{"compound": "PdHf₂", "space_group": "#227", "method": "WC", "density of states N(E) averaged over approximately EF ± 0.4 eV [states/eV per atom]": 1.080}
{"compound": "Y2Cu7Al", "space_group": "P-4m2", "system": "neutral Cu vacancy (site 2 of 5), 40-atom cell", "method": "DFT (LDA)", "density of states N(E) averaged over approximately EF ± 0.4 eV [states/eV per atom]": 0.524}